First-principles data

We ran DFT-r2SCAN on Ca3Ga4Si2 (space group C2/m) and found that its unscreened plasma energy of free electrons is 2.85 eV, its least unscreened plasma energy over polarisations is 2.31 eV, its lowest plasmon is 13.39 eV, its sunlight absorbed by an opaque piece is 48 %, its daylight through a 10 nm film is 25 % and its width of hyperbolic range is 0.00 eV.